When Sr$_{3}$CaSiI$_{4}$ (space group C2/m, No. 12) is calculated with r2SCAN+rVV10, the formation energy is -1.46 eV/atom.